1. CsKNa2Mg4As4 [I4mm]: r2SCAN V/N 27.4 A^3/atom